First-principles data

Tl3Tm2SbS6 (C2/m) by r2SCAN+rVV10 => nearest-neighbour bond length d(Tm–S) 2.70 Å, nearest-neighbour bond length d(Sb–S) 2.75 Å, nearest-neighbour bond length d(Tl–S) 3.17 Å
Cs3BaHg2Cl9 (P-3m1) by r2SCAN+rVV10 => nearest-neighbour bond length d(Hg–Cl) 2.62 Å, nearest-neighbour bond length d(Ba–Cl) 2.95 Å, nearest-neighbour bond length d(Cs–Cl) 3.63 Å
BaScO(AsO₄) (No. 15) by r²SCAN => nearest-neighbour bond length d(As–O) 1.70 Å, nearest-neighbour bond length d(Sc–O) 1.97 Å, nearest-neighbour bond length d(Ba–O) 2.52 Å
Ir₂NbAl (No. 123) by r²SCAN => nearest-neighbour bond length d(Ir–Al) 2.58 Å, nearest-neighbour bond length d(Ir–Nb) 2.80 Å